Computed values

formula  system  functional  ZPVE [eV]
gaseous SnMe2(OMe)2  name: dimethoxodimethyltin  ωB97X-D3(BJ)  4.239